| crystal | system | method | remark | result |
|---|---|---|---|---|
| HfO$_2$($\bar{1}$11) (monoclinic, hydroxylated, terminal OH 2.3/nm², bridging OH 2.3/nm²) | reaction O-H* + MoCl5 → O-MoCl4* + HCl at a full inhibitor layer of (dimethylamino)trimethylsilane (bound by SiMe3(NMe2) + H* → SiC3H9* + C2H7N; 3.1 per nm²), less one molecule per cell,, 1.31 nm² surface unit cell, gas-phase pressure of 10 Pa | transition-state theory on optB88-vdW//r²SCAN+rVV10 | not checked against measurements; from a constrained structure, not a true saddle; the reference layer relaxed to a lower form; with estimated vibrations | Arrhenius activation energy of the reaction from the adsorbed state at 400 °C 0.51 eV; log10(k/s⁻¹) from the adsorbed state at 400 °C 11.1; log10 of the reaction probability at 400 °C -0.6 |
| O-terminated TiN(111) with 1 ML O on the sites of the next N layer and H on 1/3 of the O atoms | (1,3-cyclohexadiene)(p-cymene)ruthenium adsorbed, 0.93 nm² surface unit cell, gas-phase pressure of 10 Pa | transition-state theory on r²SCAN+rVV10 | not checked against measurements; crowded by its periodic images | log10 of the equilibrium fractional coverage of the molecular (non-dissociated) precursor state at 250 °C, ignoring its reactions -2.3 |